Relaxed structures from a DFT study of Si substituting for Ti at the coincidence interface of C54 TiSi2(001) with N-terminated wurtzite AlN(000-1)

They can include metastable forms and reference structures, such as a clean host or a free molecule. Learned potentials proposed many of the starting structures, and made any amorphous part.

A slab (Al36N36Si54Ti27, net moment 3.5 μB), relaxed in r2SCAN with the first 30 atoms held:
153
Lattice="9.5153 0 0 4.7153 8.2648 0 0 0 36.82" pbc="T T F"
N 11.582 5.033 13.535
N 3.676 2.253 13.556
N 5.257 5.02 13.551
N 8.428 5.037 13.63
N 9.986 7.765 13.648
N 6.824 7.767 13.685
N 6.841 2.275 13.767
N 10.032 2.282 13.76
N 13.161 7.754 13.779
Al 3.707 0.455 14.214
Al 2.186 3.245 14.186
Al 5.184 3.232 14.203
Al 3.673 5.826 14.19
Al 6.824 5.908 14.205
Al 10.04 5.924 14.163
Al 0.548 0.425 14.349
Al 6.831 0.414 14.312
Al 8.44 3.239 14.296
Si 3.765 4.089 16.39
Si 3.748 1.201 16.672
Si 6.241 5.48 16.676
Si 10.752 5.456 16.682
Si 6.358 0.007 16.789
Ti 6.246 2.646 16.754
Ti 10.914 2.659 16.809
Si 8.569 3.918 16.786
Ti 8.534 6.824 16.816
Ti 13.298 6.858 16.801
Si 6.066 8.249 16.817
Si 8.641 1.272 16.925
N 3.696 0.433 6.529
N 8.441 3.187 6.5
N 3.669 5.942 6.546
N 0.526 0.437 6.556
N 6.869 0.432 6.555
N 2.096 3.186 6.564
N 5.265 3.187 6.576
N 6.841 5.941 6.559
N 10.014 5.939 6.577
Al 3.642 2.225 6.865
Al 6.913 2.297 6.88
Al 10.008 2.322 6.859
Al 8.396 4.971 6.864
Al 11.655 5.004 6.868
Al 5.233 5.07 6.871
Al 13.173 7.72 6.882
Al 6.877 7.774 6.862
Al 9.947 7.809 6.881
N 6.842 2.248 8.829
N 10.021 2.239 8.833
N 3.698 2.281 8.841
N 5.267 4.997 8.842
N 8.436 5.028 8.835
N 11.573 5.025 8.845
N 6.791 7.783 8.83
N 10.029 7.77 8.83
N 13.168 7.815 8.829
Al 3.69 0.428 9.231
Al 3.665 5.951 9.218
Al 0.517 0.438 9.348
Al 6.874 0.435 9.345
Al 2.085 3.178 9.25
Al 5.275 3.177 9.316
Al 8.442 3.177 9.264
Al 6.841 5.947 9.272
Al 10.006 5.944 9.311
N 3.693 0.416 11.196
N 2.082 3.177 11.205
N 5.286 3.175 11.234
N 3.671 5.963 11.188
N 6.847 5.952 11.212
N 10.001 5.952 11.223
N 0.515 0.435 11.294
N 6.877 0.437 11.29
N 8.438 3.177 11.253
Al 11.6 5.026 11.628
Al 3.678 2.254 11.652
Al 5.258 5.029 11.65
Al 8.423 5.027 11.694
Al 6.833 7.773 11.733
Al 9.986 7.777 11.714
Al 6.856 2.273 11.765
Al 10.032 2.275 11.756
Al 13.173 7.762 11.775
Si 4.941 3.344 18.819
Ti 12.134 4.733 18.786
Ti 5.008 0.599 18.874
Si 2.697 1.997 18.875
Si 7.399 1.987 18.926
Si 9.737 3.334 18.928
Ti 7.374 4.735 18.893
Si 5.033 6.124 18.871
Si 9.792 6.128 18.888
Si 7.311 7.481 18.908
Si 12.085 7.476 18.921
Ti 9.78 0.598 19.026
Ti 2.63 0.612 21.035
Si 5.047 2.016 21.007
Si 7.352 3.339 21.047
Si 2.584 3.355 20.999
Ti 5.005 4.719 21.009
Ti 9.747 4.746 21.037
Si 7.401 6.128 21.042
Si 12.164 6.096 21.006
Si 9.701 7.481 21.032
Ti 7.403 0.592 21.057
Si 9.791 2.019 21.084
Si 4.953 7.43 21.075
Si 3.781 5.408 23.141
Si 8.584 8.204 23.149
Si 1.407 1.265 23.172
Si 6.158 1.289 23.159
Ti 3.807 2.661 23.152
Ti 8.578 2.67 23.199
Si 6.21 4.053 23.167
Si 10.983 4.058 23.153
Si 8.526 5.407 23.161
Ti 6.183 6.8 23.186
Ti 10.934 6.798 23.151
Si 13.347 8.184 23.176
Si 8.601 1.242 25.328
Si 3.774 1.256 25.308
Ti 6.198 2.671 25.314
Ti 10.965 2.664 25.296
Si 3.81 4.078 25.27
Si 8.602 4.072 25.333
Si 6.155 5.367 25.295
Si 10.893 5.401 25.275
Ti 8.534 6.805 25.277
Ti 13.326 6.776 25.301
Si 6.204 8.213 25.338
Si 10.963 8.226 25.269
Si 7.466 1.938 27.449
Si 9.746 3.254 27.43
Si 4.92 3.502 27.431
Si 9.806 6.364 27.393
Si 7.187 7.245 27.375
Si 12.109 7.494 27.366
Ti 5.074 0.706 27.469
Si 2.797 2.196 27.464
Ti 7.374 4.636 27.51
Ti 12.063 4.795 27.471
Si 5.04 5.979 27.489
Ti 9.777 0.586 27.573
Si 2.696 0.464 29.182
Si 6.094 2.71 29.322
Si 9.732 5.005 29.258
Si 4.027 6.879 29.408
Ti 7.101 0.413 29.54
Ti 1.626 2.762 29.637
Ti 8.558 2.775 29.616
Si 9.438 7.502 29.64
Si 9.714 0.655 30.258

A slab (Al36N36Si55Ti26, net moment 5 μB), relaxed in r2SCAN with the first 30 atoms held:
153
Lattice="9.5153 0 0 4.7153 8.2648 0 0 0 36.82" pbc="T T F"
N 11.582 5.033 13.535
N 3.676 2.253 13.556
N 5.257 5.02 13.551
N 8.428 5.037 13.63
N 9.986 7.765 13.648
N 6.824 7.767 13.685
N 6.841 2.275 13.767
N 10.032 2.282 13.76
N 13.161 7.754 13.779
Al 3.707 0.455 14.214
Al 2.186 3.245 14.186
Al 5.184 3.232 14.203
Al 3.673 5.826 14.19
Al 6.824 5.908 14.205
Al 10.04 5.924 14.163
Al 0.548 0.425 14.349
Al 6.831 0.414 14.312
Al 8.44 3.239 14.296
Si 3.765 4.089 16.39
Si 3.748 1.201 16.672
Si 6.241 5.48 16.676
Si 10.752 5.456 16.682
Si 6.358 0.007 16.789
Ti 6.246 2.646 16.754
Ti 10.914 2.659 16.809
Si 8.569 3.918 16.786
Ti 8.534 6.824 16.816
Ti 13.298 6.858 16.801
Si 6.066 8.249 16.817
Si 8.641 1.272 16.925
N 3.696 0.432 6.53
N 8.441 3.187 6.501
N 3.669 5.942 6.547
N 0.527 0.437 6.556
N 6.869 0.432 6.555
N 2.096 3.186 6.564
N 5.265 3.187 6.577
N 6.841 5.941 6.559
N 10.013 5.938 6.578
Al 3.642 2.225 6.866
Al 6.912 2.297 6.881
Al 10.008 2.321 6.86
Al 8.394 4.973 6.863
Al 11.654 5.005 6.869
Al 5.235 5.071 6.87
Al 13.173 7.72 6.883
Al 6.877 7.772 6.861
Al 9.948 7.809 6.882
N 6.842 2.248 8.829
N 10.021 2.239 8.833
N 3.698 2.281 8.842
N 5.267 4.997 8.842
N 8.436 5.027 8.835
N 11.573 5.024 8.845
N 6.791 7.784 8.83
N 10.029 7.77 8.831
N 13.168 7.815 8.829
Al 3.69 0.428 9.231
Al 3.666 5.951 9.218
Al 0.517 0.438 9.348
Al 6.874 0.435 9.345
Al 2.085 3.178 9.252
Al 5.274 3.177 9.316
Al 8.442 3.177 9.265
Al 6.841 5.947 9.269
Al 10.006 5.943 9.311
N 3.693 0.417 11.196
N 2.082 3.177 11.206
N 5.286 3.175 11.235
N 3.671 5.964 11.188
N 6.847 5.952 11.211
N 10.001 5.953 11.223
N 0.515 0.435 11.294
N 6.877 0.437 11.29
N 8.438 3.177 11.253
Al 5.259 5.029 11.65
Al 11.599 5.026 11.628
Al 3.679 2.254 11.653
Al 8.423 5.027 11.694
Al 6.833 7.773 11.733
Al 9.986 7.777 11.714
Al 6.856 2.273 11.764
Al 10.032 2.274 11.756
Al 13.174 7.762 11.775
Si 4.938 3.353 18.818
Ti 12.134 4.734 18.778
Ti 5.008 0.601 18.87
Si 2.698 2 18.874
Si 7.397 1.992 18.926
Si 9.734 3.34 18.931
Ti 7.373 4.736 18.893
Si 5.036 6.12 18.876
Si 9.792 6.12 18.886
Si 7.312 7.478 18.908
Si 12.086 7.474 18.917
Ti 9.778 0.598 19.03
Ti 2.624 0.611 21.03
Ti 7.406 0.592 21.048
Si 5.049 2.02 20.992
Si 2.574 3.356 20.992
Ti 5.005 4.715 21.028
Ti 9.747 4.749 21.05
Si 7.4 6.128 21.047
Si 12.175 6.092 20.998
Si 9.712 7.475 21.006
Si 9.785 2.028 21.087
Si 7.349 3.34 21.055
Si 4.952 7.427 21.076
Ti 3.825 2.681 23.129
Ti 10.929 6.783 23.128
Si 8.594 8.169 23.122
Si 1.407 1.275 23.178
Si 6.15 1.285 23.15
Ti 8.563 2.678 23.215
Si 10.989 4.045 23.157
Si 6.229 4.072 23.195
Si 3.766 5.407 23.153
Si 8.515 5.413 23.186
Ti 6.178 6.797 23.191
Si 13.341 8.195 23.175
Si 3.64 1.258 25.155
Si 11.106 8.187 25.175
Ti 6.184 2.655 25.342
Ti 10.964 2.669 25.34
Si 3.842 4.075 25.283
Si 8.557 4.091 25.347
Si 10.932 5.419 25.293
Ti 8.54 6.832 25.332
Ti 13.33 6.793 25.308
Si 6.181 8.196 25.319
Si 8.558 1.259 25.356
Si 6.154 5.406 25.37
Si 4.921 0.641 27.077
Si 2.75 1.934 27.431
Si 9.797 6.092 27.397
Ti 9.857 0.67 27.523
Si 7.44 1.971 27.455
Si 9.702 3.371 27.487
Si 4.981 3.615 27.523
Ti 12.126 4.637 27.475
Si 5.022 6.117 27.515
Si 7.155 7.414 27.531
Si 12.358 7.354 27.52
Ti 7.434 4.715 27.623
Ti 6.191 0.067 29.223
Si 1.56 2.624 29.328
Si 6.192 2.942 29.474
Si 8.364 6.72 29.463
Ti 8.618 2.319 29.64
Ti 10.094 4.917 29.559
Si 12.344 6.088 29.7
Si 13.514 8.029 29.753
Si 7.64 4.622 30.363

A slab (Al36N36Si54Ti27, net moment 5 μB), relaxed in r2SCAN with the first 30 atoms held:
153
Lattice="9.5153 0 0 4.7153 8.2648 0 0 0 36.82" pbc="T T F"
N 11.582 5.033 13.535
N 3.676 2.253 13.556
N 5.257 5.02 13.551
N 8.428 5.037 13.63
N 9.986 7.765 13.648
N 6.824 7.767 13.685
N 6.841 2.275 13.767
N 10.032 2.282 13.76
N 13.161 7.754 13.779
Al 3.707 0.455 14.214
Al 2.186 3.245 14.186
Al 5.184 3.232 14.203
Al 3.673 5.826 14.19
Al 6.824 5.908 14.205
Al 10.04 5.924 14.163
Al 0.548 0.425 14.349
Al 6.831 0.414 14.312
Al 8.44 3.239 14.296
Si 3.765 4.089 16.39
Si 3.748 1.201 16.672
Si 6.241 5.48 16.676
Si 10.752 5.456 16.682
Si 6.358 0.007 16.789
Ti 6.246 2.646 16.754
Ti 10.914 2.659 16.809
Si 8.569 3.918 16.786
Ti 8.534 6.824 16.816
Ti 13.298 6.858 16.801
Si 6.066 8.249 16.817
Si 8.641 1.272 16.925
N 0.524 0.433 6.489
N 5.268 3.187 6.545
N 3.693 0.435 6.57
N 6.869 0.433 6.555
N 2.095 3.187 6.564
N 8.444 3.187 6.561
N 3.667 5.939 6.577
N 6.84 5.943 6.559
N 10.011 5.941 6.553
Al 10.064 2.221 6.86
Al 3.698 2.321 6.869
Al 6.806 2.296 6.883
Al 5.291 4.979 6.87
Al 11.544 5.007 6.871
Al 8.444 5.068 6.867
Al 10 7.72 6.883
Al 6.767 7.771 6.859
Al 13.225 7.812 6.878
N 3.672 2.241 8.842
N 6.886 2.245 8.831
N 10.002 2.271 8.832
N 5.239 5.042 8.843
N 8.411 4.986 8.84
N 11.623 5.023 8.846
N 6.835 7.786 8.829
N 10.005 7.814 8.832
N 13.15 7.776 8.826
Al 5.271 3.179 9.221
Al 10.007 5.942 9.211
Al 0.519 0.437 9.277
Al 3.689 0.428 9.322
Al 6.875 0.435 9.346
Al 2.085 3.177 9.256
Al 8.442 3.174 9.343
Al 6.84 5.948 9.267
Al 3.667 5.954 9.316
N 3.692 0.417 11.238
N 2.081 3.177 11.207
N 5.285 3.176 11.191
N 3.67 5.964 11.233
N 6.847 5.953 11.21
N 10.001 5.953 11.177
N 0.515 0.434 11.263
N 6.878 0.436 11.29
N 8.439 3.176 11.287
Al 11.586 5.026 11.629
Al 3.685 2.265 11.652
Al 5.265 5.02 11.65
Al 8.428 5.036 11.688
Al 6.823 7.772 11.737
Al 9.992 7.766 11.712
Al 6.845 2.274 11.76
Al 10.037 2.266 11.759
Al 13.178 7.772 11.781
Si 4.942 3.345 18.819
Ti 12.134 4.733 18.783
Ti 5.008 0.598 18.872
Si 2.696 1.999 18.876
Si 7.399 1.99 18.928
Si 9.735 3.331 18.93
Ti 7.374 4.736 18.891
Si 5.035 6.125 18.875
Si 9.791 6.127 18.887
Si 7.31 7.48 18.911
Si 12.084 7.474 18.919
Ti 9.78 0.597 19.029
Ti 2.628 0.614 21.038
Si 5.05 2.013 21
Si 2.575 3.357 20.997
Ti 5.003 4.718 21.015
Ti 9.746 4.746 21.037
Si 7.396 6.13 21.043
Si 12.169 6.096 21.005
Si 9.709 7.48 21.022
Ti 7.41 0.589 21.054
Si 9.799 2.015 21.095
Si 7.349 3.341 21.051
Si 4.957 7.43 21.084
Si 6.168 1.283 23.143
Ti 3.815 2.674 23.13
Si 3.772 5.411 23.148
Ti 10.935 6.788 23.145
Si 8.579 8.185 23.136
Si 1.415 1.264 23.199
Ti 8.569 2.672 23.202
Si 6.215 4.077 23.184
Si 10.981 4.064 23.162
Si 8.518 5.403 23.159
Ti 6.187 6.801 23.204
Si 13.354 8.187 23.186
Si 3.809 1.255 25.231
Si 10.959 8.191 25.24
Si 8.601 1.268 25.331
Ti 6.189 2.65 25.299
Ti 10.962 2.678 25.317
Si 3.837 4.075 25.262
Si 8.548 4.093 25.32
Si 10.87 5.417 25.3
Ti 8.526 6.807 25.274
Ti 13.333 6.783 25.317
Si 6.141 5.409 25.375
Si 6.203 8.172 25.402
Ti 5.088 0.715 27.373
Si 2.79 1.945 27.405
Si 7.463 1.96 27.44
Si 4.929 3.399 27.425
Si 9.669 3.428 27.442
Ti 12.078 4.655 27.442
Si 9.717 6.281 27.431
Si 12.074 7.435 27.366
Ti 9.791 0.707 27.543
Si 4.847 5.883 27.512
Si 7.522 7.693 27.489
Ti 7.365 4.698 27.559
Si 6.285 6.681 29.222
Si 1.588 2.715 29.266
Si 6.188 2.839 29.405
Ti 7.025 0.371 29.47
Ti 10.02 5.005 29.501
Si 12.389 6.211 29.457
Ti 8.679 2.499 29.654
Si 14.077 8.066 30.091
Si 7.449 4.807 30.234
